First-principles data

formula & space group & functional & remark & heat of formation [eV per atom] \\
\hline
TaNbW2S8 & P1 & r2SCAN+D3(BJ) & - & -1.13 \\
hexagonal Ti$_{2}$P$_{4}$Se & P$\bar{6}$m2 & PET-OMAD-S (machine-learned potential) & - & -0.11 \\
cubic Na$_{3}$TaS$_{4}$ & I$\bar{4}$3m & PET-OMat-S (machine-learned potential) & - & -1.13 \\
monoclinic Sr$_{2}$ScTaO$_{6}$ & C2/m & SCAN & doubtful: it includes the strain energy of another functional's geometry & -3.55 \\